Task: estimate the r2SCAN-D4/SMD//B3LYP-D4 with no outer waters result for the reaction [TaO(OH)₃(H₂O)₂] + HF ⇌ [TaF(OH)₄(H₂O)] + H₂O in aqueous solution (remark: not checked against measurements, and ωB97M-V/SMD's mean absolute error on binding constants is 8.1 log units).
Answer: base-10 logarithm of the equilibrium constant at 25 °C 11.5

Q: What does HSE06 hybrid DFT give for a pair made of an Al-for-Si substitution and a N-for-O substitution (AlSi–NO) in quartz (SiO₂) (P3₂21) (charge +1, spin 1/2, about C1 symmetry, nucleus: O with 1 Si at 1.59 Å and 1 Al at 1.69 Å, 2.61 Å from the atom with the most spin)?
A: The isotropic hyperfine interaction with the oxygen-17 nucleus is -10.1 MHz, the ¹⁷O anisotropic HFCC A_aniso (A∥ = A_iso + 2A_aniso) is -2.13 MHz, the ¹⁷O quadrupole coupling constant is -3.06 MHz, the η is 0.61, the spin density integrated over the atom's Voronoi cell is 0.012 electrons and the site-projected net spin of s character (PAW sphere) is 0.001 electrons.

Task: estimate the rev-vdW-DF2 result for the TS for inward diffusion of H at W(110) (θ_H = 15.8 nm⁻² (9 atoms/cell), least-bound adatom between its lowest on-surface minimum and its lowest subsurface minimum at depth ≤ 2.15 Å, rest of the adlayer still adsorbed) (remark: the saddle leads to a state with another adatom moved).
Answer: magnitude of the largest host-atom displacement from all H in the simulation cell 0.27 angstrom and total strain energy of the substrate in the simulation cell, arising from all its H atoms 0.54 eV

Task: estimate the r2SCAN with spin–orbit coupling + Boltzmann transport with a constant mean free path result for LaIr₄B₄ (P4₂/n) (at the r2SCAN equilibrium geometry) (remark: not checked against measurements).
Answer: transverse orbital magnetoresistance ratio averaged over three axes for field times mean free path of 100 T nm 1.8 %, transverse orbital magnetoresistance ratio averaged over three axes for field times mean free path of 1000 T nm 47 %, longitudinal orbital magnetoresistance Δρ/ρ at Bℓ = 100 T nm, averaged over three axes 0.96 % and longitudinal orbital magnetoresistance Δρ/ρ at Bℓ = 1000 T nm, averaged over three axes 29 %

Task: estimate the rev-vdW-DF2 result for an ordered monolayer of the phosphonic acid C4H11O3P (R-PO(OH)2 → RPO3* + H2, R = butyl) on bare (111)-oriented copper surface (areal density 4.55 nm⁻², 1-molecule supercell).
Answer: number of gauche dihedrals in the tail chains 0 per cell, average number of molecule–surface bonds 6 per molecule and average length of the bonds between the molecule's oxygen and surface copper 2.10 angstrom

Q: What does ωB97M-V/C-PCM//B3LYP-D4 give for the aqueous cleavage of the Sn-O bond of Sn(CH3)(OH)2-OSn(OH)2CH3 (a cluster model of a tin-oxo resist) by acetic acid (3 additional explicit waters, etchant concentration 1 mol L⁻¹, via initial coordination of the entering ligand to the metal, not the lowest route located) (remark: this method missed its lab check; rough, as a constrained structure stands in for a saddle; the metal has fewer neighbors than in many solids, so may react far more easily than its film; the metal may hold too few waters; ωB97M-V's barriers on metals are below measured ones; forms with a further bridge, which can be much lower, were left out)?
A: The overall free-energy barrier ΔG‡ (25 °C, largest climb from the reactants or any earlier minimum) is 40.8 kJ mol⁻¹.

Task: estimate the transition-state theory on optB88-vdW//r2SCAN+rVV10 result for the reaction [C6H13S]* + HfCp(NMe2)3 → NMe2* + [C6H13S]Hf(C5H5)(NMe2)2 (HfCp(NMe2)3 = (cyclopentadienyl)tris(dimethylamido)hafnium) at a full inhibitor layer of hexanethiol (bound by HexSH + OH* → C6H13S* + H2O; 4.2 per nm²), less one molecule per cell, on amorphous HfO2 with 6.7 OH per nm² (1.19 nm² cell, gas at 10 Pa) (remark: not checked against measurements; one patch of a glass that a learned potential made; with estimated vibrations).
Answer: log10 k in s⁻¹ for the product desorption step at 250 °C 11.5

Q: What does transition-state theory on optB88-vdW//r2SCAN+rVV10 give for the reaction MoOF4 → MoOF4* (between the inhibitors) at a full inhibitor layer of butanethiol (bound by BuSH → C4H9S* + ½ H2; 5.6 per nm²), less one molecule per cell, on clean TiN(100) surface (1.78 nm² supercell, gas pressure 10 Pa) (remark: not checked against measurements; from a constrained structure, not a true saddle; the adsorbed precursor is ionized, so this holds only at about one per cell; the reference layer relaxed to a lower form; the top may be a constrained point on the way into the layer; with estimated vibrations)?
A: The log10 of the surface reaction rate constant relative to the adsorbed state, k in s⁻¹, T = 400 °C is 8.2.

Q: What does r2SCAN+rVV10 give for CH₄ on unpassivated In₀.₅Ga₀.₅As(110) (associative (non-dissociative) adsorption at 0.69 nm⁻²) (remark: the alloy is an ordered stand-in)?
A: The surface distortion energy is 0.00 eV, the E_def(adsorbate) is 0.00 eV, the ΔE_int of the deformed adsorbate and slab is -0.22 eV, the non-local van der Waals contribution to the adsorption energy is -0.12 eV, the zero-point energy change upon adsorption (ΔZPE) is 0.02 eV and the highest harmonic wavenumber of the adsorbate is 3137 1/cm.

Q: What does r2SCAN meta-GGA give for an O atom (bonded to 2 In and 2 Zn; 3.43 Å from the defect) at interstitial H (charge -1; as H on metal; nearest metals In at 1.8 Å, Zn at 2.3 Å, In at 2.8 Å, Zn at 3.0 Å and Zn at 3.1 Å) in a-InGaZnO (In:Ga:Zn = 4:2:3) (remark: such values missed their lab check; a learned potential made the glass; usually not the lowest form at this charge)?
A: The C_Q(¹⁷O) is 2.15 MHz and the quadrupole asymmetry parameter η is 0.62.

Task: estimate the r2SCAN meta-GGA result for a Fe-for-Si substitution (FeSi) in 4H-SiC (4H structure, defect on Si_h with net charge -1 and 5 unpaired electrons).
Answer: Fe–C distance to the 4 nearest C neighbors 2.00 angstrom and harmonic iron–carbon stretch constant for the 4 closest carbon atoms 8.4 eV/Å²

Q: What does PBE0-D3(BJ) give for gaseous Sn(NiPr2)4?
A: The permanent electric dipole moment is 0.59 D, the HOMO eigenvalue is -5.71 eV, the computed ε_LUMO − ε_HOMO is 5.45 eV, the zero point energy is 2053.8 kJ mol⁻¹, the S°(298 K) is 936 J/(mol K) and the wavenumber of the strongest IR-active mode in the harmonic approximation is 3120 1/cm.

Task: estimate the RPBE//rev-vdW-DF2 result for SiH₂Cl adsorbed on the Si-terminated (111) face of CoSi₂ after preadsorption of 5.4 SiCl species per nm² (lateral cell area: 1.12 nm²) (remark: the same calculation in rev-vdW-DF2 missed its lab check on clean surfaces).
Answer: formation energy (gas-phase references: SiH₄, HCl, H₂) -0.62 eV and adsorption energy difference from the bare surface (positive if weaker) 0.47 eV

Task: estimate the optB88-vdW//rev-vdW-DF2 result for scission of SiF₂I₂* into SiFI₂* and F* on the (011) face of IrSi terminated by Si (axes b < a < c) (remark: the same calculation in rev-vdW-DF2 missed its lab check; only an estimate, as no saddle converged).
Answer: activation energy (Ea) relative to the adsorbed reactant state 0.46 eV and saddle-point energy with respect to the gaseous reactant -0.27 eV

Q: What does r2SCAN+rVV10 give for CO on the fully Si–CH₃ terminated Si(111) surface (associative (non-dissociative) adsorption at 0.87 nm⁻²)?
A: The net atoms-in-molecules (Bader) charge on the adsorbate is -0.01 e and the vacuum level shift upon adsorption is 0.00 eV.

Q: What does r2SCAN+rVV10 on rescaled r2SCAN geometries give for I at an interstitial site (Iᵢ) in CuAl₂ (I4/mcm) (preferred site, I from HI with H₂ evolution) (remark: not checked against measurements; the small cell strains the interstitial, raising its energy)?
A: The solution energy E_sol excluding zero-point energy is 4.49 eV and the energy of solution corrected for zero-point vibrations using r2SCAN frequencies is 4.51 eV.

Q: What does ωB97X-D3(BJ) give for gaseous InMe2(SiMe3) (name: dimethyl(trimethylsilyl)indium)?
A: The centre-to-ligand In–C distance is 2.161 angstrom, the R_In–Si is 2.549 angstrom, the θ_C-In-C is 113 °, the C-In-Si bond angle (min.) is 123 ° and the ∠(C–In–Si)_max is 124 °.

Q: What does r2SCAN+rVV10 give for the band of the twist of NH2 bonded to two Ru (one mode per cell) at the reacting site after the step NH3 → NH2* + H* (NH3 dissociates at a bond to H) on bare Ru(0001) (1.0 nm² cell) (remark: such values missed their lab check in r2SCAN+rVV10; the product may have lower forms)?
A: The wave number (harmonic) is 629 1/cm and the harmonic frequency ω of the deuterated analog (D for H) is 448 1/cm.

Q: What does ωB97X-D3(BJ) give for gaseous SnBr2⁻ (doublet, anion of: tin dibromide)?
A: The ω_harm (mode 1 of 3, numbered by increasing wavenumber) is 66 1/cm, the ω_harm (mode 2 of 3, numbered by increasing wavenumber) is 194 1/cm and the ω_harm (mode 3 of 3, numbered by increasing wavenumber) is 209 1/cm.

Task: estimate the GGA-PBEsol result for interstitial carbon at the Σ = 11 (113)[11̄0] symmetrical tilt grain boundary in fluorite-type NiSi₂ (one segregated atom for every 0.72 nm² of boundary) (remark: not checked against measurements).
Answer: change in Griffith work of interfacial separation per solute atom (Rice-Wang, negative if embrittling), solute at the energetically preferred site on either fracture surface 0.06 eV

Task: estimate the GGA-PBEsol result for a single adatom of Cu on Ta(110) with one quarter of its top-layer sites taken by Ge (remark: not checked against measurements; the clean slab's structure differs between functionals; the added element's arrangement is assumed).
Answer: Ed (hopping, easiest direction) 0.512 eV and activation barrier for atomic exchange between the adatom and the surface layer 0.452 eV

Task: estimate the r2SCAN+rVV10 result for polar orthorhombic (Pca21) ZrO2 with Sc on 6.25% of the cation sites and compensating vacancies on 1.56% of the O sites ((111) film at -1% biaxial strain, one quasi-random Zr30Sc2O63 cell) (remark: not checked against measurements).
Answer: a-axis lattice parameter 5.235 angstrom, lattice parameter b 5.037 angstrom and c-axis length 5.086 angstrom

Q: What does transition-state theory on r2SCAN+rVV10 give for one NH3 molecule in a-SiBCN (8 at.% H, Si₂₈B₂₄N₅₄C₈H₁₀ supercell) (at one cell's bottleneck, in a ring of 6 Si, 3 B, 2 C and 7 N atoms, centred 1.44 Å from the nearest atom of the undisturbed glass, closest contact N to H 1.99 Å) (remark: not checked against measurements; the glass is a bond-switching model; for the intact gas, which may also react with the glass; uncertain by an order of magnitude or more; a real film may be far more permeable)?
A: The log₁₀[P/(mol m⁻¹ s⁻¹ Pa⁻¹)] (that cell, dilute gas, 200 °C) is -23.0 and the log₁₀[P/(mol m⁻¹ s⁻¹ Pa⁻¹)] (that cell, dilute gas, 400 °C) is -20.8.

Q: What does r2SCAN ΔSCF on HSE06 geometries give for a Si atom (bonded to 3 O at 1.62 to 1.65 Å and 1 N at 1.69 Å; 0.1 Å into the amorphous Si3N4 from the interface) in a stack of amorphous Al₂O₃ on an amorphous Si₃N₄ substrate (remark: atoms' shifts narrowly missed their lab check; one small model of the interface; the frozen core made Si's shifts 12% too large in test molecules)?
A: The EB − ⟨EB⟩ for Si 2p (average taken inside the amorphous Si₃N₄) is 1.24 eV.